YScGa2O4Se2 (I4mm, #107) / DFT-LDA (remark: doubtful: it includes the strain energy of another functional's geometry) / formation energy referenced to the P4mm phases of YGaO2Se and ScGaO2Se: 1.282 meV atom⁻¹